Crystal  Symmetry  Functional  Result
RbAg2SbS4  I-42m, no. 121  hybrid DFT (HSE06)  calculated bandgap energy 1.36 eV
Mg3Pd2PtZn3  P-62m, no. 189  DFT (r2SCAN)  average volume of magnesium atoms by Bader partitioning 5.7 Å³; average volume of palladium atoms by Bader partitioning 22.4 Å³; average volume of platinum atoms by Bader partitioning 28.3 Å³; average volume of zinc atoms by Bader partitioning 16.6 Å³
BiTiS2  P2/c  hybrid DFT (HSE06)  calculated bandgap energy 0.00 eV
Ba2Cu2O5  Pna21, no. 33  DFT (r2SCAN)  elastic stiffness C11 47.1 GPa; elastic stiffness C12 22.9 GPa; elastic stiffness C13 49.5 GPa; elastic stiffness C22 65.6 GPa; elastic stiffness C23 43.3 GPa; elastic stiffness C33 126 GPa